transition-state theory on r²SCAN+rVV10 gives the etch step (*O)2SiF2 + HF(g) + HF(g) → (*O)SiF3 + *OH + HF(g) (HF breaking the Si-O back bond, with a second HF as the proton's relay; once the site has reacted with 1 HF) on low quartz SiO2(10-10) with 7.6 vicinal silanols per square nanometre (lateral cell size: 1.31 nm²) (remark: this method missed its lab check on barriers; a higher saddle may lie on the way) a log10 of the rate constant of crossing the barrier in s⁻¹ (from the adsorbed state, 25 °C) of -14.7, a log10 of the rate constant of crossing the barrier in s⁻¹ (from the adsorbed state, 250 °C) of -3.8 and a log10 of the rate constant of crossing the barrier in s⁻¹ (from the adsorbed state, 600 °C) of 1.9.